First-principles data

Crystal & Space group & Functional & Second-order elastic constant C$_{44}$ [GPa] \\
\hline
ZnSiO3 & R32 & rigid-ion Morse (force field) & 44.24 \\